Simulation summary

When the lithium gold oxide LiAuO in Fddd (-2.25% [100] uniaxial strain, lateral dimensions fixed) is calculated with PBE, the energy relative to the unstrained cell is 3.396 meV/atom and the uniaxial stress, positive in tension is -3.708 GPa.
When TiGeO4 in Cmmm (+0.8% biaxial strain in the (001) plane) is calculated with PBE (remark: without LO-TO splitting), the highest zone-center phonon frequency is 758 cm-1.
When SiC in P3m1 (pressure: 4.5 GPa) is calculated with PBE, the lattice constant a is 3.073 Å, the lattice constant c is 12.57 Å, the density is 3.240 g/cm³, the mean distance to the nearest neighbour is 1.881 Å, the shortest distance from Si to its first shell of neighbours is 1.881 Å and the longest distance from Si to its first shell of neighbours is 1.890 Å. In experiments on SiC (α (hexagonal), P63mc) at ambient pressure, the density is 3.21 g/cm³.
We ran PBE on the chromium titanium niobium nitride CrTiNbN$_3$ in P3m1 (-3% equibiaxial strain in (0001), other strain components zero) (remark: doubtful) and found that its density of states within about 0.4 eV of the Fermi level is 0.431 states/eV per atom, its largest spin moment on one atom is 2.246 μB and its energy relative to the unstrained cell is 38.68 meV/atom.